1. dangling bond on a Si atom back-bonded to three Si atoms, with Cl added, near the interface between HfSiO₄ and Si(001), 0.6 Å into the Si from interface 2, the lower (001) face of Si against HfSiO4: HISS (remark: one site in one model; shallow levels aren't counted; a lower structure may be missing) q for all EF within the Si band gap 0.00 e